First-principles data

Crystal, Symmetry, System, Theory, Remark, Result
ruthenium monoaluminide, "Pm-3m, No. 221", "unsupported (110) film with a thickness of 1.05 nm, made, 5 atomic layers thick, top surface covered by an ordered chlorine overlayer at 7.9 atoms nm⁻²", r2SCAN, "magnetic here, unlike the bulk, perhaps spuriously", z(Cl) − z(highest film atom) 1.72 Å; closest contact distance from adsorbed chlorine to any aluminum atom 2.40 Å; closest contact distance from adsorbed chlorine to any ruthenium atom 2.72 Å; shortest distance from adsorbed Cl to Cl 2.98 Å
elemental rhodium, "Fm-3m, No. 225", "unsupported (111) film with a thickness of 0.66 nm, made, 3 atomic layers thick, top surface covered by an ordered chlorine overlayer at 8 atoms nm⁻²", r2SCAN, -, z(Cl) − z(highest film atom) 1.93 Å; closest contact distance from adsorbed chlorine to any rhodium atom 2.38 Å; shortest distance from adsorbed Cl to Cl 2.69 Å
nickel monoaluminide, "Pm-3m, No. 221", "unsupported (100) film with a thickness of 1.29 nm, made, 9 atomic layers, Al-terminated on both sides, ordered Cl adlayer of 6.1 atoms/nm² on the top surface", r2SCAN, -, z(Cl) − z(highest film atom) 1.97 Å; closest contact distance from adsorbed chlorine to any aluminum atom 2.42 Å